First-principles data

Formula	Space group	System	Theory	Lowest optical-branch frequency at the BZ center (negative for an imaginary mode) [cm⁻¹]
HgSiF$_{6}$	R$\bar{3}$	-	PBE0	91.19
AuAg$_{3}$TeSe	R3	+1.6% biaxial strain in the (0001) plane, other dimensions held	r2SCAN meta-GGA	42.32
Mo-Co compound MoCo	Pmma	-	HSE06 hybrid DFT	47.54
cesium potassium iodide (Cs$_{2}$KI$_{3}$)	P$\bar{3}$m1	-	PET-MAD-S 1.6 (machine-learned potential)	36.12
Mg$_{4}$SSe$_{2}$Te	P$\bar{4}$m2	-	PET-OMat-S (machine-learned potential)	49.23
LiNaTeO$_{4}$	I$\bar{4}$	-	HSE06 hybrid DFT	142.5
Zn$_{3}$Mg$_{2}$SSe$_{4}$	R3m	-0.8% biaxial strain in the (10-10) plane	HSE06 hybrid DFT	36.78
yttrium hafnium nitride (Y$_{2}$HfN)	Immm	-	r2SCAN meta-GGA	129.4